First-principles data

When CoIrNb6 [I4/mmm] is calculated with LDA, the DOS within ~0.2 eV of EF is 1.001 states/eV per atom.

When NiCo7 [Fm-3m] is calculated with PBEsol, the DOS within ~0.2 eV of EF is 1.143 states/eV per atom, the spin polarization near EF is -74.88 %, the Voigt–Reuss–Hill shear modulus is 104.2 GPa, the VRH Young's modulus is 271.8 GPa, the c11 is 304.7 GPa and the c12 is 195.6 GPa.

When TaGeW2Si2 [Amm2] (at 15 GPa) is calculated with r2SCAN, the DOS within ~0.2 eV of EF is 0.522 states/eV per atom.

When FeIrPtGa [F-43m] (on the lattice of FeIrNiGa) is calculated with PBEsol, the DOS within ~0.2 eV of EF is 1.017 states/eV per atom, the average electron speed at the Fermi level is 2.275 10⁵ m/s, the spin polarization near EF is -76.36 % and the largest on-site spin moment is 2.825 Bohr magnetons.

We ran LDA (VWN) on GaLi8 [I4/mmm] (remark: doubtful) and found that its DOS within ~0.2 eV of EF is 0.403 states/eV per atom.

We ran PBEsol+SOC on BaYMn4P4 [P4/mmm] (at 3 GPa) and found that its DOS within ~0.2 eV of EF is 0.744 states/eV per atom, its largest on-site spin moment is 1.318 Bohr magnetons and its maximum magnitude of the site-projected orbital moment is 0.014 Bohr magnetons.

When InVNbC [P-3m1] is calculated with LDA, the DOS within ~0.2 eV of EF is 0.656 states/eV per atom.

When GaRuMn2N [P4/mmm] is calculated with LDA, the DOS within ~0.2 eV of EF is 0.706 states/eV per atom, the spin polarization near EF is -30.47 %, the largest on-site spin moment is 1.206 Bohr magnetons, the MCA energy (positive for easy-axis anisotropy) is 0.033 meV/atom, the magneto-crystalline anisotropy energy (MAE) per volume (positive values favour an easy axis) is 0.473 MJ/m³ and the μ_orb of the most magnetic element is 0.024 Bohr magnetons.

When Bi4CuPd3Sr2 [P-4m2] is calculated with r²SCAN+rVV10, the DOS within ~0.2 eV of EF is 0.423 states/eV per atom.

We ran WC on YSc2SiC [P4/mmm] and found that its DOS within ~0.2 eV of EF is 0.464 states/eV per atom.

We ran PBEsol on FeTa5 [Cmmm] and found that its DOS within ~0.2 eV of EF is 0.878 states/eV per atom, its spin polarization near EF is 1.73 % and its largest on-site spin moment is 0.374 Bohr magnetons.

When CaGe2P2 [R-3m] is calculated with LDA, the DOS within ~0.2 eV of EF is 0.092 states/eV per atom.

We ran HSE06 on ε-InAu3 and found that its DOS within ~0.2 eV of EF is 0.249 states/eV per atom.

When PdHf3 [Pm-3n] is calculated with r²SCAN+SOC, the DOS within ~0.2 eV of EF is 1.119 states/eV per atom.

We ran PBEsol on Al2Rh2Si [P-3m1] (lattice fixed to that of Co2Al2Si) and found that its DOS within ~0.2 eV of EF is 0.334 states/eV per atom, its Voigt–Reuss–Hill shear modulus is 107.6 GPa, its VRH Young's modulus is 291.4 GPa, its c11 is 469.6 GPa, its c12 is 293.1 GPa and its c13 is 238.9 GPa.

We ran AM05 on NiRu3 [P4/mmm] and found that its DOS within ~0.2 eV of EF is 1.345 states/eV per atom and its average electron speed at the Fermi level is 3.836 10⁵ m/s.

We ran AM05 on NiHf2Si2 [C2/m] (under biaxial strain of +1.2% in the (001) plane) and found that its DOS within ~0.2 eV of EF is 0.522 states/eV per atom.

We ran PBEsol on DyRuNi [Imma] (-1.2% biaxial strain in the (100) plane) (remark: doubtful: the cells may be in different spin or electronic states, so their differences needn't come from the stated change) and found that its DOS within ~0.2 eV of EF is 2.795 states/eV per atom, its spin polarization near EF is -71.83 %, its largest on-site spin moment is 4.711 Bohr magnetons and its energy relative to the unstrained structure is 9.268 meV/atom.

When Mg5Y [C2/m] is calculated with LAK, the DOS within ~0.2 eV of EF is 0.467 states/eV per atom.

When Cu5Ru [Cmmm] (at 5 GPa) is calculated with AM05, the DOS within ~0.2 eV of EF is 0.803 states/eV per atom.

When MnFe2 [Fmmm] (+0.8% biaxial strain in the (001) plane) is calculated with PBEsol, the DOS within ~0.2 eV of EF is 1.187 states/eV per atom, the average electron speed at the Fermi level is 3.023 10⁵ m/s, the spin polarization near EF is 46.21 %, the largest on-site spin moment is 2.076 Bohr magnetons, the energy relative to the unstrained structure is 1.979 meV/atom and the mean in-plane stress (negative in compression) is 3.572 GPa.

When Cu2Pt3Ba [P6/mmm] is calculated with LDA, the DOS within ~0.2 eV of EF is 0.515 states/eV per atom, the Voigt–Reuss–Hill shear modulus is 69.87 GPa, the VRH Young's modulus is 183.1 GPa, the c11 is 253.8 GPa, the c12 is 112.7 GPa and the c13 is 112.7 GPa.

When W7Si [I4/mmm] (lattice fixed to that of Ta7Si) is calculated with SOGGA11, the DOS within ~0.2 eV of EF is 0.593 states/eV per atom.

When Fe5Ir4 [I4/mmm] is calculated with mBEEF (remark: not the ground state), the DOS within ~0.2 eV of EF is 0.975 states/eV per atom, the spin polarization near EF is -5.92 % and the largest on-site spin moment is 2.775 Bohr magnetons.